clean Ru(0001), band of the rock of CH3 bonded to three Ru (the lower in wavenumber of 2 such; one mode per cell) at the reacting site after the step OMe* → O* + CH3* (earlier: OMe is adsorbed alone), cell area 1.0 nm²
functional: r2SCAN+rVV10
remark: not checked against measurements; the product may have lower forms
IIR per cell (E ⊥ surface): 0.0 km/mol

wurtzite AlN (P63mc), C on N's site next to Ca on Al's site, charge +1, spin 1/2, about Cs symmetry, nucleus: Ca with 3 N at 2.17 to 2.23 Å and 1 C at 2.31 Å, part of the defect, 2.23 Å from the atom with the most spin
functional: r2SCAN on HSE06 geometries
remark: this charge is never the stable one
Voronoi spin population of the atom: 0.048 electrons

hexagonal lanthanum(III) oxide (P-3m1), Sr–Si defect pair (Sr_La–Si_La), charge -2, C1 symmetry, atom: the defect's Si, with 3 O as neighbours
functional: r²SCAN
remark: the structure may be metastable in r2SCAN
Einstein frequency along the stiffest axis (all other atoms fixed): 492 cm^-1
Einstein wavenumber along the intermediate principal axis (all other atoms fixed): 468 cm^-1
Einstein-oscillator wavenumber ν̃_E for one atom vibrating along its axis of smallest force constant in an otherwise rigid lattice: 354 cm^-1

amorphous mixed oxide of indium, gallium and zinc in the atomic proportions 2:1:2, O atom (bonded to 2 In and 2 Zn at 1.95 to 2.20 Å), quenched sample no. 5, free of defects
functional: r2SCAN with semicore states
remark: such values missed their lab check; a learned potential made the glass
nuclear quadrupole coupling constant C_Q of ¹⁷O: 2.44 MHz